BEEF-vdW gives Nb2MoAl in Ama2 a cell volume per atom of 16.8 Å³/atom.
HSE06 hybrid DFT gives Hf replacing Hg (Hf_Hg) in wurtz-stannite Cu₂HgSiS₄ (1/4 substitution) a calculated max. energy gap near EF of 1.081 eV and a calculated gap between the highest occupied and lowest unoccupied levels of 1.081 eV.
GGA-PBEsol predicts that tetragonal Mg₂CeSi₂ in P4/mmm has a magnetization M of 0.10 Bohr magnetons per atom.
HSE06 hybrid DFT gives tetragonal Sc₄GeS₃(100) surface in I4/mmm (5.2 Å thick film) (remark: doubtful: it includes the strain energy of another functional's geometry) a surface formation energy of 0.65 J/m2.
PBEsol+DMFT predicts that tetragonal V₄Cr₅ in I4/mmm has a highest long-lived on-site d-electron moment in the paramagnetic (PM) phase of 0.160 μB, a largest unscreened (instantaneous) d-shell local moment of 1.981 μB and a quasiparticle mass renormalization of 1.234.
GGA-PBEsol predicts that Pb replacing K (Pb_K) in triclinic K₂AuMnBr₆ in P1̄ (1/6 substitution) has a substitution energy E_sub of 1.93 eV.
vdW-DF2 gives tetragonal ordered NbW₀.₈Mo₀.₂ in P4/mmm a calculated band gap of 0.00 eV.
AM05 gives monoclinic BaYCuSe₃ in P2₁/m (remark: doubtful: it includes the strain energy of another functional's geometry) an E_form of -1.55 eV atom⁻¹.
HSE06 hybrid DFT predicts that tetragonal CuIn₅ in I4/mcm has a mean density of states in a window of roughly ±0.4 eV centred on EF of 0.333 states/eV per atom.
r2SCAN meta-GGA predicts that a neutral Sb vacancy in Sc4GaC2Sb in P-6m2 (32-atom cell, from the pure elements) has an energy of formation of 1.35 eV.
GGA-PBEsol predicts that Fe substituting for Cd in zinc-blende CdTe in F-43m (1 in 16) has a substitution energy E_sub of 1.69 eV.
vdW-DF-C09 predicts that orthorhombic SrMg₂Pt(001) surface in Cmcm (12.2 Å thick film) (remark: doubtful: it includes the strain energy of another functional's geometry) has a surface formation energy of 1.02 J/m2.
HSE06 hybrid DFT gives tetragonal Au₈Ge(110) surface in I4/mmm (18.5 Å thick film) a work function of 4.82 eV.
HISS gives a neutral Ge vacancy in Ti4Si3Ge in P2/m (32-atom cell) a mean density of states in a window of roughly ±0.4 eV centred on EF of 0.400 states/eV per atom.
MACE-MPA-0 (machine-learned potential) gives tetragonal Ti₄CuZn(110) surface in P4/mmm (10.3 Å thick film) a surface formation energy of 1.64 J/m2.
GAM predicts that a neutral native S interstitial (Sᵢ) in hexagonal ordered MoS₀.₅Te₁.₅ in P6̄m2 (pure-element reservoirs, 48-atom supercell) (remark: doubtful: it includes the strain energy of another functional's geometry) has an energy of formation of 2.29 eV.